Calculated properties

r2SCAN gives a S dopant on an O site (S(O)) (next to 1 Hf, 2 La and 1 Sr) in SrLa2HfO6 (R3, no. 146) (on 1 of 18 sublattice sites) a substitution energy of 3.03 eV.
PBEsol+D3(BJ) predicts that a Zn dopant on an Al site (Zn(Al)) in Ca2Al2Se5 (P-3m1, no. 164) (on 1 of 8 sublattice sites) (remark: doubtful) has a total spin moment m_s of the cell of 0.492 μB and a largest on-site spin moment of 0.075 μB.
PET-OMAD-S (machine-learned potential) gives a neutral In vacancy (site 3 of 4) in In2GaSb3 (P3m1) (36-atom cell, from the pure elements) a formation energy of 2.08 eV.
r2SCAN gives Ba6Al2Sb4SO17 (C2/m) a D(E) averaged from about 0.4 eV below to about 0.4 eV above E_F of 0.065 states/eV per atom.
OFR2 predicts that Au substituting for Cr in Cr3Ge (Pm-3n) (1 in 24) (remark: doubtful: it includes the strain energy of another functional's geometry) has a substitution energy of 2.73 eV.
HSE06 gives the (10-10) surface of Sc2Ni3Zn (P63/mmc, no. 194) (12.9 Å thick film) a D(E) averaged from about 0.2 eV below to about 0.2 eV above E_F of 0.491 states/eV per atom.
HSE06 predicts that the (10-11) surface of Ti4In3 (P63/m, no. 176) (7.8 Å thick film) has a work function of 3.91 eV.
HSE06+D3 predicts that Ti3Br2Cl4 (P1, no. 1) has a formation energy referenced to the R3m phases of TiCl2 and TiBr2 of 4.507 meV/atom.
HSE06 predicts that a Sn dopant on an Al site (Sn(Al)) (next to 1 As and 3 P) in In2Al2P3As (P3m1, no. 156) (on 1 of 8 sublattice sites) has a theoretical energy of the lowest unoccupied state relative to the highest occupied state of 0.000 eV.
HSE06 gives a neutral Ir monovacancy (V(Ir)) (site 3 of 3) in Hf2Ir5Pt (Pbam, no. 55) (32-atom cell, μ_i = μ_i(pure element)) (remark: doubtful: it includes the strain energy of another functional's geometry) a formation energy of 3.61 eV.
PBEsol gives a neutral Hf vacancy (site 6 of 6) in Hf6TiC5N2 (Cm) (42-atom cell, from the pure elements) a formation energy of 6.93 eV.
WC gives a neutral As vacancy (8-fold site) in Sr2Ag4SbAs3 (P-4m2) (30-atom cell) a D(E) averaged from about 0.4 eV below to about 0.4 eV above E_F of 0.242 states/eV per atom.
r2SCAN predicts that a Ce dopant on a Mo site (Ce(Mo)) in A15 Mo3Ir (on 1 of 24 sublattice sites) has a D(E) averaged from about 0.4 eV below to about 0.4 eV above E_F of 1.023 states/eV per atom.
rVV10 predicts that RhMn3Te8 (R-3m, no. 166) (remark: without LO-TO splitting) has a highest Γ-point phonon frequency of 223 cm-1.
PBEsol predicts that Al2Mo4W (R3m, no. 160) has a D(E) averaged from about 0.4 eV below to about 0.4 eV above E_F of 0.822 states/eV per atom and a formation energy referenced to the R-3m phases of Al2W5 and Al2Mo5 of -19.20 meV/atom.
PBEsol gives the (10-10) surface of MgCuSb (P63mc) (15.0 Å film) a surface energy σ of 1.00 J/m².
MACE-MPA-0 (machine-learned potential) gives Sn substituting for Co in FeCo2Ga (Fm-3m) (1 in 16) a substitution energy of 2.64 eV.
PBEsol predicts that the (100) surface of Hf5In2 (C2/m) (18.9 Å film) has a work function of 3.76 eV.
WC predicts that an Ag dopant on a Pt site (Ag(Pt)) in Sr2PtH4 (I4/mmm, no. 139) (on 1 of 5 sublattice sites) (remark: doubtful: it includes the strain energy of another functional's geometry) has a substitution energy of 1.41 eV.
HSE06 gives a neutral As monovacancy (V(As)) (site 4 of 4) in Al5As4Sb (Cm, no. 8) (50-atom cell, μ_i = μ_i(pure element)) (remark: doubtful: it includes the strain energy of another functional's geometry) a formation energy of 4.48 eV.
MACE-MPA-0 (machine-learned potential) gives the (100) surface of NiCu2Si (I-4m2) (7.2 Å film) a surface energy σ of 1.57 J/m².
LDA predicts that SrCaAu2Zn2 (P-3m1) (remark: doubtful: it includes the strain energy of another functional's geometry) has a formation energy per atom of -0.51 eV per atom.
r2SCAN gives MgAuBiTe3 (P21/m, no. 11) a formation energy per atom of -0.38 eV per atom.
HSE06 gives a neutral interstitial Li atom (Li(i)) in TiPtS2Se2 (Pm, no. 6) (24-atom cell, μ_i = μ_i(pure element)) (remark: doubtful: it includes the strain energy of another functional's geometry) a formation energy of -1.27 eV.